According to r2SCAN+rVV10, a single W adatom on the Pt(111) surface (remark: the program warned about an electronic state) has a shortest distance to an Pt atom at the most stable adsorption site of 2.32 Å, a height h at the preferred adsorption site, above the top atom of the clean surface of 1.55 Å, a Bader charge at the lowest-energy site of 1.11 e, an adatom spin moment magnitude (Hirshfeld) at the preferred adsorption site of 0.00 μB and a hcp−fcc hollow-site energy difference of 0.183 eV.